| Formula | Space group | Case | Method | Surface energy γ [J/m2] |
|---|---|---|---|---|
| MnPd6Zn5 | Cmmm | (131) surface | r2SCAN | 1.59 |
| Ca2FeTaO6 | P2_1/m | (010)-oriented surface | r2SCAN | 1.31 |